Simulation summary

- Al2 Ga1 In1 Sb4 in P4̄2m, no. 111, substitutional Ge on the In site, 1 of 6 replaced: r2SCAN+SOC (remark: doubtful: it includes the strain energy of another functional's geometry) substitution energy 0.57 eV
- Fe2 P4 Sr1 in I4/mmm, no. 139, substitutional Se on the P site, 1 of 16 replaced: SevenNet-l3i5 (machine-learned potential) substitution energy 0.65 eV
- Cs2LiPO4 in Cmc21, Na substituting for Li, 1 in 4: AM05 (remark: doubtful: it includes the strain energy of another functional's geometry) substitution energy 0.88 eV
- Ga1 Pt4 Sn1 in P4/mmm, no. 123, substitutional Zn on the Ga site, 1 of 4 replaced: GGA-PBEsol substitution energy 1.02 eV
- P1 Pd1 Sr1 in P2₁3, no. 198, substitutional Ag on the Pd site, 1 of 8 replaced: GGA-PBEsol substitution energy 1.21 eV
- A15 Mo3Pt in Pm-3n, Li substituting for Pt, 1 in 8: GGA-PBEsol substitution energy 1.70 eV
- pseudowollastonite-type SrSiO₃, substitutional Co on the Si site (site 2 of 2), 1 of 6 replaced: HSE06 (remark: doubtful) substitution energy 6.82 eV
- β-Y₂Si₂O₇, substitutional Nb on the Si site, 1 of 6 replaced: MACE-MPA-0 (machine-learned potential) substitution energy 1.97 eV
- TiV in P4/nmm, Nb substituting for Ti, 1 in 16: HSE06 substitution energy -0.09 eV
- Ag4 Al5 Ca2 in Fmmm, no. 69, substitutional Sn on the Al site (site 3 of 3), 1 of 15 replaced: SG4 (remark: doubtful: it includes the strain energy of another functional's geometry) substitution energy 0.04 eV
- Fe3 Mn1 Si4 in R3, no. 146, substitutional Ga on the Si site (next to 6 Fe, 1 Mn and 6 Si), 1 of 16 replaced: HSE06 (remark: doubtful) substitution energy -0.03 eV
- Li3 Nb1 O4 in P2/c, no. 13, substitutional Pb on the Li site (site 2 of 3), 1 of 12 replaced: MACE-MPA-0 (machine-learned potential) substitution energy 5.00 eV
- La2 Pd1 Si3 in Fmmm, no. 69, substitutional Ba on the La site (next to 4 Pd and 8 Si), 1 of 8 replaced: GGA-PBEsol substitution energy 1.21 eV
- Al7 Au1 La2 in P4mm, no. 99, substitutional Si on the Al site (site 2 of 5), 1 of 28 replaced: PET-OMAD-S (machine-learned potential) substitution energy -0.33 eV
- HP3-SiS₂, substitutional Mn on the Si site, 1 of 8 replaced: GGA-PBEsol substitution energy 1.84 eV
- beta-Cr₂N in P3̄1m, no. 162, substitutional Ti on the Cr site, 1 of 18 replaced: optB88-vdW (remark: doubtful: it includes the strain energy of another functional's geometry) substitution energy -1.63 eV